DFT-PBE gives Ta2Nb2BaO11 (R-3m) (remark: doubtful) an orientationally averaged effective hole mass (harmonic average) of 2.245 mₑ.
AM05 gives InLiSeTe (I212121) (+1.5% biaxial strain in the (001) plane) an orientationally averaged effective hole mass (harmonic average) of 0.397 mₑ, a strain energy of 1.403 meV atom⁻¹ and a half-trace of the in-plane stress tensor (compression negative) of 0.415 GPa.
rVV10 predicts that SnZnS2 (P-6m2) (remark: doubtful) has an orientationally averaged effective hole mass (harmonic average) of 1.416 mₑ.
GFN1-xTB (tight binding) gives ordered Hf0.25Ti0.75O2 (C2/m) (-1.5% uniaxial strain along [010]) an orientationally averaged effective hole mass (harmonic average) of 0.821 mₑ, a strain energy of 1.922 meV atom⁻¹ and a longitudinal stress in uniaxial tension (+) or compression (−) of -4.330 GPa.